Simulation summary

monoclinic Li₂ScMnS₄ (space group P2/m), Cd(Sc), 1 in 4 by vdW-DF-cx => density of states within about 0.4 eV of the Fermi level 0.219 states/eV per atom, spin polarisation near the Fermi level 82.67 %, net spin moment of the cell 14.98 μB, largest spin moment on one atom 3.514 μB
trigonal Co₂AlSi₂ (space group P3̄m1), vanadium substitutional on aluminum, 1 in 6 by r2SCAN => density of states within about 0.4 eV of the Fermi level 0.293 states/eV per atom
Sn5Ge7 (space group Cm) by PBEsol+SOC => density of states within about 0.4 eV of the Fermi level 0.111 states/eV per atom
Ti2Ag (space group I4/mmm), Pd substituting for Ag, 1 in 9 by optPBE-vdW => density of states within about 0.4 eV of the Fermi level 0.850 states/eV per atom
monoclinic Ga₃AlN₃As (space group Pm), v(N) (q = 0) (site 4 of 6), 32-atom cell by HSE06 => density of states within about 0.4 eV of the Fermi level 0.073 states/eV per atom
trigonal Ba₂Ag (space group P31m), v(Ba) (q = 0) (11-fold site), 27-atom cell by HSEsol => density of states within about 0.4 eV of the Fermi level 0.890 states/eV per atom
anti-NiAs-type NbN, Sb(Nb), 1 in 18 by optB86b-vdW => density of states within about 0.4 eV of the Fermi level 0.252 states/eV per atom
cubic CaMgScIn (space group F4̄3m), Li(Mg), 1 in 8 by PBEsol => density of states within about 0.4 eV of the Fermi level 0.682 states/eV per atom
triclinic SnGe₄Si (space group P1), Pb(Sn) (next to 2 Ge and 2 Si), 1 in 4 by r2SCAN+rVV10+SOC => density of states within about 0.4 eV of the Fermi level 0.040 states/eV per atom
Pd2In3 (space group P-3m1), Fe substituting for Pd, 1 in 12 by HSE06 (remark: doubtful) => density of states within about 0.4 eV of the Fermi level 0.252 states/eV per atom
hexagonal Ca₂Zn₃Al (space group P6₃/mmc) by HSE06 => density of states within about 0.4 eV of the Fermi level 0.312 states/eV per atom
trigonal Ag₇Cu₂ (space group P3̄m1), Pt(Ag) (site 2 of 4), 1 in 28 by TM => density of states within about 0.4 eV of the Fermi level 0.277 states/eV per atom
tetragonal MgTi₂O₄ (space group I4₁/amd), Fe(Mg), 1 in 4 by r2SCAN+rVV10 => density of states within about 0.4 eV of the Fermi level 0.419 states/eV per atom, spin polarisation near the Fermi level -12.10 %, net spin moment of the cell 3.122 μB, largest spin moment on one atom 3.251 μB
NiAs-type AlP (space group P6₃/mmc), Au(Al), 1 in 18 by MN12-SX => density of states within about 0.4 eV of the Fermi level 0.156 states/eV per atom
orthorhombic Co₇Pd₃Ni₂ (space group Amm2), Cd(Pd) (next to 6 Co, 2 Ni and 4 Pd), 1 in 9 by r2SCAN => density of states within about 0.4 eV of the Fermi level 0.868 states/eV per atom, spin polarisation near the Fermi level -68.29 %, net spin moment of the cell 46.8 μB, largest spin moment on one atom 2.064 μB
Hf3TiN4 (space group C2/m), C substituting for N (site 1 of 5), 1 in 24 by BEEF-vdW => density of states within about 0.4 eV of the Fermi level 0.362 states/eV per atom
trigonal TaNb₄VC₃ (space group P3m1) by r2SCAN+rVV10 => density of states within about 0.4 eV of the Fermi level 0.412 states/eV per atom
W2RuAl5 (space group P4/mmm), Zn substituting for Al (next to 8 Al and 4 W), 1 in 20 by r2SCAN => density of states within about 0.4 eV of the Fermi level 0.528 states/eV per atom
hexagonal TiS (space group P6̄m2), Sc(Ti), 1 in 18 by r2SCAN => density of states within about 0.4 eV of the Fermi level 0.387 states/eV per atom
Co3Pd2 (space group P-6m2), Ir substituting for Co (site 2 of 4), 16.7% Ir by optB88-vdW => density of states within about 0.4 eV of the Fermi level 1.242 states/eV per atom, spin polarisation near the Fermi level -34.83 %, net spin moment of the cell 9.147 μB, largest spin moment on one atom 1.774 μB
orthorhombic La₂Zn₃Ge (space group Pmm2), Ag(Zn) (next to 2 Ge and 1 Zn), 1 in 12 by PBEsol => density of states within about 0.4 eV of the Fermi level 0.821 states/eV per atom
tetragonal Fe₃Pt₂Pd₃ (space group P4̄m2) by PBEsol => density of states within about 0.4 eV of the Fermi level 0.933 states/eV per atom, spin polarisation near the Fermi level -41.94 %, largest spin moment on one atom 3.011 μB
Au (space group Fm-3m), V substituting for Au, 1 in 27 by PBEsol => density of states within about 0.4 eV of the Fermi level 0.416 states/eV per atom, spin polarisation near the Fermi level 26.35 %, largest spin moment on one atom 2.403 μB
tetragonal Mn₂Pd₇Sn₃ (space group I4/mmm) by r2SCAN+rVV10 => density of states within about 0.4 eV of the Fermi level 0.391 states/eV per atom, spin polarisation near the Fermi level -5.95 %, largest spin moment on one atom 4.261 μB
Pt4Cu (space group C2/m) by HSE06 (remark: doubtful: the average over energy may be far from the value at the Fermi level itself, and can even change the other way) => density of states within about 0.4 eV of the Fermi level 0.653 states/eV per atom
MgLa3Bi5 (space group P63/mcm), Pb substituting for Bi (8-fold site), 1 in 20 by LDA => density of states within about 0.4 eV of the Fermi level 0.566 states/eV per atom
hexagonal SrAu₄Zn₆ (space group P6̄m2) by PBEsol => density of states within about 0.4 eV of the Fermi level 0.365 states/eV per atom
tetragonal Fe₄Al₃Ge (space group P4/mmm), Ga(Al) (site 2 of 2), 1 in 12 by PBEsol => density of states within about 0.4 eV of the Fermi level 1.015 states/eV per atom, spin polarisation near the Fermi level -41.26 %, largest spin moment on one atom 0.719 μB
hexagonal V₂GaC (space group P6₃/mmc), Y(V), 25% Y by vdW-DF-cx (remark: doubtful: the average over energy may be far from the value at the Fermi level itself, and can even change the other way) => density of states within about 0.4 eV of the Fermi level 0.568 states/eV per atom
trigonal HfNb₂Mo₃N₆ (space group P312) by PBEsol => density of states within about 0.4 eV of the Fermi level 0.375 states/eV per atom
La8GeSe7 (space group I4/mmm), neutral H interstitial, 32-atom cell by SG4 => density of states within about 0.4 eV of the Fermi level 0.524 states/eV per atom
Ti2MoSeTe5 (space group Cm) by r2SCAN+rVV10 => density of states within about 0.4 eV of the Fermi level 0.711 states/eV per atom